Simulation summary

ωB97M-V//r²SCAN+rVV10 run on α-quartz SiO2 (0001), 9.7 F/nm², etch step (*O)2SiF2 + Cl2(g) → (*O)SiClF2 + *OCl (Cl2 breaking the Si-O back bond), 1.44 nm² surface cell (remark: r2SCAN+rVV10 missed its lab check on barriers; a lower path may exist) finished: forward activation barrier starting from the adsorbed reactant = 3.28 eV, saddle-point energy relative to the separated reactants = 3.08 eV, backward reaction barrier = 1.22 eV, max_(i<j) (Ej − Ei) along the reaction path = 3.28 eV